According to DFT (r2SCAN), a (110) slab of BaTiOF₄ (Pbcm) (top layer F, then Ba) has an energy of occupied surface states above the valence band maximum of 0.15 eV and an isotropic part of the surface stress tensor (positive for tension) of 0.0 N/m.

According to r2SCAN+U, a (111) slab of FePO₄-II (top layer a half layer of Fe, then O) has an energy of occupied surface states above the valence band maximum of 1.09 eV and an isotropic part of the surface stress tensor (positive for tension) of -0.9 N/m.

At the DFT (r2SCAN) level, the (0001) surface of BaAg2S2 (P-3m1) (ending in Ag over S) shows an energy of occupied surface states above the valence band maximum of 0.21 eV and an isotropic part of the surface stress tensor (positive for tension) of 0.4 N/m.

According to DFT (r2SCAN), the (011) surface of MgSn2F6 (P21/c) (ending in Sn over F) has an energy of occupied surface states above the valence band maximum of 0.65 eV, a bulk CBM minus lowest unoccupied surface-state energy of 0.10 eV and an isotropic part of the surface stress tensor (positive for tension) of 0.6 N/m.